{"compound": "orthorhombic Cs₄K₂Rb₂Se₃S", "space_group": "Fmm2", "method": "DFT-r2SCAN", "remark": "doubtful", "hole effective mass mh* harmonically averaged over directions [m₀]": 2.354}
{"compound": "Cd3SnS3Se", "space_group": "R3m", "method": "DFT-r2SCAN", "second-order elastic constant C44 [GPa]": 34.45, "VRH Poisson's ratio": 0.308, "isotropic aggregate VP [km/s]": 4.402, "aggregate shear-wave velocity VS [km/s]": 2.317, "θD from the mean sound velocity [K]": 275.3}